Simulation summary

[r2SCAN-D4/SMD//B3LYP-D4] aqueous-phase oxidation of In(OH)2(H2O)-AsH2 (a model cluster for InAs) with H2O2 at the In-As bond, 6 more waters included explicitly, 1 mol dm⁻³ etchant, oxidation proceeds stepwise (remark: this method missed its lab check; the change with temperature is unreliable; the metal has fewer neighbors than in many solids, so may react far more easily than its film; the metal may hold too few waters; ωB97M-V's barriers on metals are below measured ones): log10 of the reaction rate per bond in 1/s from the Eyring equation at 80 °C with 1 M etchant = 2.1
[DFT-HSE06] β-silicon carbide, V_{Si}–S_{Si} center, lowest-energy structure on the migration pathway (remark: not checked against measurements): Ω_rel for q = +1 with EF at the valence-band maximum = -9.4 Å3, Ω_rel for q = +1 with EF at the conduction-band minimum = -9.8 Å3
[r2SCAN on HSE06 geometries] wurtzite GaN [P63mc], Sc on Ga's site next to a vacancy of Ga, charge 0, spin 3/2, about Cs symmetry, nucleus: Ga with 4 N at 1.93 to 1.95 Å, 1.93 Å from the atom with the most spin, mean of 2 alike (remark: the isotropic part lacks core polarization; in a test radical the isotropic part was over 25% off the all-electron value): isotropic hyperfine parameter a(⁶⁹Ga) = -34.1 MHz, axial hyperfine coupling constant b of ⁶⁹Ga (with A∥ = a + 2b) = 0.34 MHz
[r2SCAN with HSE06 band edges] cubic strontium titanate, Ca_{Sr} defect, chemical potentials referenced to the elemental phases (remark: not checked against measurements): formation energy with the Fermi level at midgap = 0.26 eV, defect charge state q (EF at midgap) = 0.00 e
[PBEsol ΔSCF on r2SCAN+rVV10 geometries] Mo(110), with half a layer of O in threefold hollows (2×1), C atom (bonded to H and 2 C, and to Mo of the surface) of intact adsorbed (benzene)(1,3-cyclohexadiene)ruthenium, coverage 0.89 per nm² (remark: not checked against measurements; partly dissociated, with a bond stretched by over 18%; at best metastable, as a reacted form is lower): core-level C 1s binding-energy shift (relative to C bonded to H, 2 C and Ru in gaseous Ru(C6H6)(chd), a mean over 6 such atoms, after adding the adsorbate-free surface's work function) = -1.17 eV
[HSE06 on r2SCAN geometries] gallium zinc oxide (amorphous, 1 Ga per 2 Zn), Zn atom (bonded to 4 O; 2.33 Å from the defect) at an O vacancy (charge +2; the missing O was bonded to 1 Ga and 3 Zn; nearest metals Zn at 2.3 Å, Zn at 2.4 Å, Zn at 2.7 Å, Ga at 3.0 Å and Ga at 3.5 Å) (remark: such values missed their lab check; a learned potential made the glass): zinc-67 quadrupolar coupling C_Q = -26.2 MHz
[DFT-r2SCAN] amorphous In-Ga-Zn oxide (In:Ga:Zn = 1:3:6), Ga atom (bonded to 4 O; 2.34 Å from the defect) at two interstitial H from a split H2 (charge 0; as one H on metal and a hydroxyl; the metals nearest to either H are Zn at 1.7 Å, Zn at 1.8 Å, Ga at 2.3 Å, Zn at 2.5 Å and In at 2.7 Å) (remark: not checked against measurements; a learned potential made the glass; with the core hole its sign may differ): Ga 1s binding energy shift without final-state effects, relative to the Ga average in the defect-free film = 0.47 eV, initial-state ΔBE(Ga 1s) vs. the same atom without the defect = 0.45 eV
[transition-state theory with Eckart tunneling on PW6B95-D3(BJ)//ωB97X-D3(BJ)] gas-phase protolysis SiCl(CH3)3 + CH3C(O)OH → SiCl(CH3)2(OC(CH3)(O)) + CH4 (remark: the same calculation in ωB97M-V missed its lab check on rates): log10 of the high-pressure-limit rate constant (cm³ molecule⁻¹ s⁻¹) at 100 °C = -35.4, log10 of the high-pressure-limit rate constant (cm³ molecule⁻¹ s⁻¹) at 200 °C = -31.3, log10 of the high-pressure-limit rate constant (cm³ molecule⁻¹ s⁻¹) at 300 °C = -28.5, log10 of the high-pressure-limit rate constant (cm³ molecule⁻¹ s⁻¹) at 400 °C = -26.6
[DFT-r2SCAN] H-decorated C_Si near the (001) Si–Si4O5N2 interface, 3.5 Å on the silicon side of interface no. 1 (remark: one site in one model; one charge is only metastable; the same calculation in HSE06 missed its lab check): (+1/0) charge transition level above the Si VBM = -0.03 eV, (0/-1) charge transition level above the Si VBM = 0.84 eV
[RPBE//rev-vdW-DF2] reaction Ni(Me-amd)2* + O* → Ni(Me-amd)* + CH3NC(CH3)(O)NCH3* on Ni(111), Me-amd: N,N'-dimethylacetamidinate (remark: only an estimate, as no saddle converged): Ea relative to separately adsorbed reactants = 2.57 eV
[DFT-r2SCAN] W at the coincidence interface of Cu(111) with Ta-terminated trigonal Ta2N(0001), one solute atom per 0.72 nm², matched at 13:9 surface cells, rotated by 13.9°, Ta2N strained by -1.2% and -1.2% (remark: not checked against measurements; an idealized interface, with no sites tried inside the Ta2N): lowest segregation energy, referenced to a substitutional site in bulk Cu (negative values favour segregation) = -1.13 eV
[rev-vdW-DF2 on r2SCAN+rVV10 geometries] Sc2O3 glass, one Ne atom, at one cell's bottleneck, in a ring of 3 Sc and 3 O atoms, centred 1.8 Å from the nearest atom of the undisturbed glass, closest contact Ne to O 2.15 Å (remark: not checked against measurements; a learned potential made the glass): overall permeation barrier along the optimal minimum-energy path (MEP) through the glass, referenced to the isolated gas species = 3.00 eV, diffusion activation energy ED (maximum along the most favourable pathway through the glass, measured from the most stable site) = 1.75 eV
[optB86b-vdW on r2SCAN geometries] tungsten disilicide [I4/mmm, no. 139], Rh diffusion by exchange with a vacancy, on the W sublattice, in a pair with one W vacancy (remark: not checked against measurements; an upper bound; activation energies built on it missed their lab check): migration energy in the (001) plane = 6.37 eV, Em (3D), upper bound = 7.30 eV, peak energy of the highest impurity–vacancy exchange step, measured from the most strongly bound impurity–vacancy pair = 5.18 eV
[PBE0-D3(BJ)//ωB97X-D3(BJ)] protolytic elimination of HF from HfF4 + PH3 to form Hf(PH2)F3 in the gas phase (remark: the same calculation in ωB97M-V missed its lab check on transition metals' reaction enthalpies): ΔH_rxn at 298 K = 155.0 kJ/mol
[DFT-PBEsol] diffusion of the Cu self-interstitial along the coincidence interface of Al-terminated θ-CuAl2(001) with N-terminated WC-type TaN(0001), commensurate 3:15 interface supercell, rotated 15°, TaN strained 0.1%/-3.7% (remark: the same calculation in r2SCAN missed its lab check; an idealized interface): segregation energy relative to the same defect in bulk CuAl2 (negative = favourable) = -1.28 eV
[HSE06 on r2SCAN+rVV10 geometries] Ti in place of Hf at the 180° domain wall on (010) in polar orthorhombic (Pca21) Hf0.5Zr0.5O2, with the tetragonal pattern kept and the polar layers in register, cations ordered in planes that alternate along c, charge 0, defect at (0, 0, 0) of the non-polar parent's cell, one defect per 53 Å² of wall (remark: not checked against measurements): defect binding energy at the domain wall, where positive values favour binding = 0.291 eV, magnitude of ΔE between the domains on either side of the wall = 0.002 eV
[LAK with a full core hole on r2SCAN geometries] amorphous indium gallium zinc oxide with an atomic ratio of In:Ga:Zn = 5:1:3, O atom (neighbours Zn at 1.98 Å (which has 4 O), In at 2.19 Å (5 O), In at 2.30 Å (4 O), In at 2.34 Å (6 O); 3.65 Å from the defect) at an O vacancy (charge 0; the missing O was bonded to 2 In and 2 Zn; nearest metals Zn at 1.5 Å, In at 1.9 Å, In at 2.0 Å, Zn at 2.9 Å and Zn at 3.5 Å) (remark: such values missed their lab check; a learned potential made the glass; the structure isn't a minimum in HSE06): E_onset(with defect) − E_onset(without defect) for the same atom's O K-edge absorption = -0.22 eV, change in oxygen K-edge X-ray absorption centroid energy from that of the same atom without the defect = 0.07 eV
[r2SCAN+rVV10] amorphous Y2Si2O7, one triplet O2 molecule, at one cell's bottleneck, centred 1.76 Å from the nearest atom of the undisturbed glass, closest contact O to O 2.29 Å (remark: not checked against measurements; a learned potential made the glass; the search can miss sites where the gas takes an electron or reacts; what the saddle joins is unconfirmed; the top is approximate, as no saddle converged): overall permeation barrier along the optimal minimum-energy path (MEP) through the glass, referenced to the isolated gas species = 1.94 eV, diffusion activation energy ED (maximum along the most favourable pathway through the glass, measured from the most stable site) = 1.97 eV, zero-point contribution to the permeation barrier = 0.06 eV
[rev-vdW-DF2 on r2SCAN+rVV10 geometries] amorphous Ta2O5, reaction Ta-O + H2S → Ta-SH + H-O of one molecule with one Ta-O bond, lowest found in a search over such bonds (remark: the same calculation in r2SCAN+rVV10 missed its lab check on reaction energies; a learned potential made the glass; the search is unsure in glasses with a metal; the attacked bond doesn't fully break): reaction energy relative to the gas-phase molecule and the pristine glass (negative = exothermic) = 0.01 eV
[PBEsol on r2SCAN geometries] interstitial Ni in amorphous MgSiO3, mean of per-cell minimum-energy sites (remark: not checked against measurements; a learned potential made the glass; charge or spin leaves the guest in some cells; an electronic state is unsure; this method may prefer other sites; inside a band): (+3/+2) triple donor level above the valence band = -0.84 eV
[r2SCAN with HSE06 band edges] cubic La2O3 [Ia-3], Si on O's site (remark: an unsure finite-size correction; such peaks were too low in GaN): luminescence band maximum for radiative capture of an electron by the defect with charge +6 = 1.82 eV
[DFT-r2SCAN] amorphous In-Ga-Zn oxide (In:Ga:Zn = 2:3:1), O atom (bonded to 2 In and 1 Ga; 3.70 Å from the defect) at an O vacancy holding one H (charge +1; as H on metal; the missing O was bonded to 2 In and 2 Ga; nearest metals Ga at 1.9 Å, Ga at 2.4 Å, In at 2.4 Å, In at 2.8 Å and In at 3.4 Å) (remark: not checked against measurements; a learned potential made the glass; without the cell's charged background, about 0.2 eV higher per unit of positive charge; with the core hole its sign may differ): O 1s binding energy shift without final-state effects, relative to the O average in the defect-free film = 0.09 eV, initial-state ΔBE(O 1s) vs. the same atom without the defect = 0.11 eV
[CCSD(T)//ωB97X-D3(BJ)] gaseous ZrF4(NH3), name: amminetetrafluorozirconium (remark: not checked against measurements; the ion is at best metastable; a dipole-bound anion wouldn't show in this basis): adiabatic electron affinity Eea = -0.09 eV
[DFT-r2SCAN] amorphous In-Zn oxide (In:Zn = 1:1), O atom (bonded to 1 In and 3 Zn; 3.78 Å from the defect) at an O vacancy (charge 0; the missing O was bonded to 1 In and 3 Zn; nearest metals In at 1.9 Å, Zn at 2.0 Å, Zn at 2.3 Å, Zn at 2.4 Å and In at 2.9 Å) (remark: not checked against measurements; a learned potential made the glass; it may ionize in a larger cell; with the core hole its sign may differ): O 1s binding energy shift without final-state effects, relative to the O average in the defect-free film = -0.27 eV, initial-state ΔBE(O 1s) vs. the same atom without the defect = -0.07 eV